Computed values

crystal & symmetry & system & theory & remark & result \\
\hline
CsRbCa2Bi2 & #99 & Bi_i⁰, 24-atom simulation cell & MS0 & doubtful & calculated widest gap in the density of states around EF 0.308 eV \\
AgAl & Fmm2 & Pb substituting for Ag (site 2 of 4), 1 in 12 & DFT (PBEsol) & doubtful: it relaxed to a cell whose proportions differ from the given one's by over 8% & mean density of states in a window of roughly ±0.4 eV centred on EF 0.371 states/eV per atom \\
wurtzstannite copper zinc germanium sulfide & - & Sn_Ge, on 1 of 4 sublattice sites & PBEsol+D3 & doubtful: it includes the strain energy of another functional's geometry & substitutional energy 0.1 eV \\
cuprous oxide & #224 & Ru_Cu, on 1 of 16 sublattice sites & DFT (PBEsol) & doubtful: the moment doesn't fit the electron count, so bands are partly filled on this k-mesh & net magnetic moment of the simulation cell (spin only) 2.593 Bohr magnetons; highest spin moment of any atom 1.105 Bohr magnetons \\
MgCdZn2O4 & #82 & P_O, on 1 of 16 sublattice sites & DFT-LDA & - & calculated HOMO-LUMO gap 0.000 eV \\
Y2GaSnGe & #11 & Li_Ga, on 1 of 6 sublattice sites & r2SCAN meta-GGA & - & unit-cell parameter a 4.254 Å; b 8.645 Å; unit-cell parameter c 6.322 Å; mean dopant-site bond length (CN = 9) 2.989 Å; lattice volume change on a per-atom basis 0.090 % \\
Sc4GaC2Sb(11-20) slab & #187 & 5.0 Å thick film & HSE06 hybrid DFT & - & calculated band gap 0.0 eV \\
Cu2Sn2As2PSb & P1 & - & r2SCAN meta-GGA & - & mean interatomic distance between arsenic and its 2 nearest neighbouring atoms 2.369 Å \\